First-principles data

With r2SCAN+rVV10, we obtain for trigonal CuScTe₂ (No. 156) a formation energy of -0.89 eV/atom.

Calculations on monoclinic ordered YTe₀.₅Se₀.₂₅S₀.₂₅ (No. 10) with r2SCAN+rVV10 yield a reflectance (450 nm) of 25 %, a reflectance (550 nm) of 41 %, a reflectance (633 nm) of 49 % and a reflectance (650 nm) of 51 %.

With r²SCAN, we obtain for monoclinic Ag₃RhBr₂F₆ (No. 12) a formation energy of -1.25 eV/atom.

Calculations on Cs2Al2Sb2O7 (P-3m1) with r²SCAN yield a mean electron effective mass of 0.77 m_e.

Calculations on rhombohedral CsPuSeS (No. 160) with HSE yield a calculated band gap of 1.71 eV.

With r²SCAN, we obtain for monoclinic Ca₈ZnAl₂ (No. 12) an elastic constant (C44) of 27.3 GPa, an elastic constant (C55) of 11.3 GPa, an elastic constant (C66) of 24.1 GPa, an elastic constant (C15) of -4.6 GPa, an elastic constant (C25) of 0.5 GPa and an elastic constant (C35) of 0.6 GPa.

With r2SCAN+rVV10, we obtain for hexagonal ZrSe₂ (No. 186) a hydrostatic bulk modulus of 27.7 GPa.

With r²SCAN, we obtain for monoclinic Sc₈CoPd₂ (No. 12) a resistivity times mean free path along worst axis of 37.7 ×10⁻¹⁶ Ω m² and a spin polarisation of current of -22 %.

With r²SCAN, we obtain for cubic MnAgAuAl (No. 216) a states at Fermi level with spin-orbit coupling of 0.34 per eV per atom.

With r²SCAN, we obtain for tetragonal Mn₂CuAl₃ (No. 123) (remark: metallic, and in good metals electrons carry most of the heat) a bulk over shear modulus of 1.50, a longitudinal sound speed of 6.33 km/s, a transverse sound speed of 3.76 km/s, a mean sound speed of 4.16 km/s, a Debye temperature of 521 K and a minimum lattice thermal conductivity of 1.4 W/(m K).

Calculations on ZrSb (P63/mmc) with r2SCAN+rVV10 yield a permittivity at 633 nm (ε1) of 6.7 and a permittivity at 633 nm (ε2) of 13.

With r2SCAN+rVV10, we obtain for monoclinic C₁₂H₇CeN₂O₇ (No. 9) an energy above hull of 184 meV/atom, a cohesive energy of 5.66 eV/atom and a density of 2.46 g/cm³.